orthorhombic Al₂IrSr (space group Cmcm), iridium-193 Mössbauer spectra
functional: r2SCAN
δ_IS (Ir, rel. to Ir metal): 1.24 mm/s

tetragonal CuIr₂Rh₃ (space group P4/mmm), iridium-193 Mössbauer spectra
functional: r2SCAN
δ_IS (Ir, rel. to Ir metal): 0.56 mm/s

Ba2IrPdGe (space group P4/nmm), 193Ir Mössbauer spectrum
functional: r2SCAN
δ_IS (Ir, rel. to Ir metal): -0.52 mm/s

orthorhombic Al₈Ir₂Mo (space group Immm), iridium-193 Mössbauer spectra
functional: r2SCAN
δ_IS (Ir, rel. to Ir metal): 0.38 mm/s

tetragonal Ir₂CrTi₃ (space group P4/mmm), iridium-193 Mössbauer spectra
functional: r2SCAN
δ_IS (Ir, rel. to Ir metal): 1.32 mm/s

BaRhIrCu (space group R3m), 193Ir Mössbauer spectrum
functional: r2SCAN
δ_IS (Ir, rel. to Ir metal): 1.44 mm/s

monoclinic Ir₂Rh₄W (space group C2/m), iridium-193 Mössbauer spectra
functional: r2SCAN
δ_IS (Ir, rel. to Ir metal): 0.75 mm/s

orthorhombic GaZnIrCa (space group Cmc2₁), iridium-193 Mössbauer spectra
functional: r2SCAN
δ_IS (Ir, rel. to Ir metal): 0.93 mm/s

tetragonal IrRuNi₂ (space group I-4m2), iridium-193 Mössbauer spectra
functional: r2SCAN
δ_IS (Ir, rel. to Ir metal): 1.10 mm/s

ScZrCoIr (space group F-43m), 193Ir Mössbauer spectrum
functional: r2SCAN
δ_IS (Ir, rel. to Ir metal): 2.13 mm/s
Mössbauer quadrupole splitting of iridium: 0.00 mm/s

BaIrAuGa2 (space group P4/mmm), 193Ir Mössbauer spectrum
functional: r2SCAN
δ_IS (Ir, rel. to Ir metal): 0.32 mm/s

trigonal Zn₆Cu₂Ir (space group P-3m1), iridium-193 Mössbauer spectra
functional: r2SCAN
δ_IS (Ir, rel. to Ir metal): -0.67 mm/s

orthorhombic Al₅IrNiSr (space group Imm2), iridium-193 Mössbauer spectra
functional: r2SCAN
δ_IS (Ir, rel. to Ir metal): 1.23 mm/s

monoclinic GaIr₂Ni₈ (space group C2/m), iridium-193 Mössbauer spectra
functional: r2SCAN
δ_IS (Ir, rel. to Ir metal): 0.82 mm/s

monoclinic IrLa₄Ge (space group C2/c), iridium-193 Mössbauer spectra
functional: r2SCAN
δ_IS (Ir, rel. to Ir metal): 2.27 mm/s

rhombohedral Cu₃Ir (space group R-3m), iridium-193 Mössbauer spectra
functional: r2SCAN
δ_IS (Ir, rel. to Ir metal): 0.59 mm/s

tetragonal Ga₃IrSc₄ (space group P4/mmm), iridium-193 Mössbauer spectra
functional: r2SCAN
δ_IS (Ir, rel. to Ir metal): 1.32 mm/s

monoclinic AgIrBa₄ (space group C2/c), iridium-193 Mössbauer spectra
functional: r2SCAN
δ_IS (Ir, rel. to Ir metal): 2.93 mm/s

Y3Ir2Zn9 (space group Immm), 193Ir Mössbauer spectrum
functional: r2SCAN
δ_IS (Ir, rel. to Ir metal): -0.14 mm/s

tetragonal InIr₂RhB (space group P4/mmm), iridium-193 Mössbauer spectra
functional: r2SCAN
δ_IS (Ir, rel. to Ir metal): -1.20 mm/s

BaIrCu2 (space group R3m), 193Ir Mössbauer spectrum
functional: r2SCAN
δ_IS (Ir, rel. to Ir metal): 1.14 mm/s

monoclinic Pt₅IrSc₄ (space group C2/m), iridium-193 Mössbauer spectra
functional: r2SCAN
δ_IS (Ir, rel. to Ir metal): 0.57 mm/s

tetragonal Ir₂RhV₃ (space group P4/mmm), iridium-193 Mössbauer spectra
functional: r2SCAN
δ_IS (Ir, rel. to Ir metal): 1.35 mm/s

monoclinic Ir₂RhTe₆ (space group C2/m), iridium-193 Mössbauer spectra
functional: r2SCAN
δ_IS (Ir, rel. to Ir metal): -0.63 mm/s

tetragonal Ga₂Ir₂Co₂TiHf (space group P-4m2), iridium-193 Mössbauer spectra
functional: r2SCAN
δ_IS (Ir, rel. to Ir metal): 0.80 mm/s

La2Ni4IrSn3 (space group P-4m2), 193Ir Mössbauer spectrum
functional: r2SCAN
δ_IS (Ir, rel. to Ir metal): 0.71 mm/s

orthorhombic Ir₂CeB₂ (space group Fddd), iridium-193 Mössbauer spectra
functional: r2SCAN
δ_IS (Ir, rel. to Ir metal): 1.03 mm/s

SrPtIrO6 (space group P312), 193Ir Mössbauer spectrum
functional: r2SCAN
δ_IS (Ir, rel. to Ir metal): 0.62 mm/s

monoclinic Ir₂LaBa₃O₉ (space group C2/c), iridium-193 Mössbauer spectra
functional: r2SCAN
δ_IS (Ir, rel. to Ir metal): -0.31 mm/s

tetragonal Ir₂TiMg (space group P4/mmm), iridium-193 Mössbauer spectra
functional: r2SCAN
δ_IS (Ir, rel. to Ir metal): 0.61 mm/s

rhombohedral Ir₃MgB (space group R-3m), iridium-193 Mössbauer spectra
functional: r2SCAN
δ_IS (Ir, rel. to Ir metal): -0.01 mm/s

Ca2Ir (space group I4/mcm), 193Ir Mössbauer spectrum
functional: r2SCAN
δ_IS (Ir, rel. to Ir metal): 1.49 mm/s